DFT results

compound & symmetry & case & method & remark & result \\
\hline
Na-for-Ni substitution in amorphous Ni$_{60}$Nb$_{40}$ & - & mean across local environments, one per site & r2SCAN & a learned potential made the glass & Bader charge on the Na atom 0.70 e; V$_{B}$(Na) 6.8 Å^3; Na magmom 0 μ_B; nearest-neighbor distance of Na 2.49 angstrom \\
HfB2 & P6/mmm & Na migration by the interstitial mechanism & r2SCAN & - & q$_{Bader}$(Na) at the transition state 0.66 e; local magnetic moment on Na in the transition state 0 μ_B; relaxation volume at the saddle point 18.3 Å^3; minimum Na-Hf distance at the transition state 2.04 angstrom; minimum Na-B distance at the transition state 2.15 angstrom \\
alpha-quartz silica & - & Na-Mg pair (Na$_\text{i}$–Mg$_\text{Si}$), charge -1, atom: Na with 7 O at 2.14 to 2.74 Å and 1 Mg at 2.63 Å, part of the defect & r2SCAN & - & ground-state partial charge on sodium from Bader analysis 0.86 e \\